Formula & Case & Theory & Remark & Rigid dissociation energy for loss of neutral Cl (no atoms relaxed) [eV] \\
\hline
amorphous HfO2 with 6.7 OH per nm², then modified (added HCl: 0.8 per nm²) & recoil ejection of Cl from the surface, kick along the outward normal to the Cl atom, which has 1 Cl-Hf bond to the surface and lies 1.27 Å below the highest atom, 1.19 nm² cell at 0 K & RPBE on r2SCAN geometries & not checked against measurements; a learned potential made the glass & 5.27 \\